GaSe, neutral point defect Se_{Ga} in a sheet, 36 atoms/cell by WC => cell spin magnetic moment 1 Bohr magnetons, maximum atom-resolved spin moment 0.366 Bohr magnetons
tetragonal Ga2NiPt (P4/mmm), (110) face, 6.4-Å-thick slab by LDA (remark: doubtful) => near-Fermi-level density of states (DOS, window half-width ≈ 0.2 eV) 0.561 states/eV per atom
trigonal HgCdS2 (P3m1), (11-20) face, 4.2-Å-thick slab by PET-OMat-S+D3(BJ) (machine-learned potential) => surface energy per unit area 0.38 J m-2
rutile WO2, (100) face, 7.5-Å-thick slab by PBE => mean distance to the closest neighbouring atom 1.948 Å, geometric slab thickness excluding atomic radii 7.595 Å, closest atom–atom distance 1.897 Å
monoclinic SiGe5N8 (Pm), neutral point defect V_{N} (site 4 of 8), 28 atoms/cell by r2SCAN (remark: doubtful) => cell spin magnetic moment 0.500 Bohr magnetons, maximum atom-resolved spin moment 0.155 Bohr magnetons
rhombohedral Nb6SrBaO12 (R3m) by PBE (remark: doubtful: it includes the strain energy of another functional's geometry) => excess enthalpy over a mechanical mixture of R3m SrNb3O6 and R3m BaNb3O6 -4.292 meV atom⁻¹
Zr2Ti2VN5 (Imm2) by r2SCAN => magnetization M 0.16 μB/atom
cubic GaMn3 (Fm-3m), (110) face, 6.0-Å-thick slab by PBEsol (remark: not the ground state; doubtful) => magnetization M 0.75 μB/atom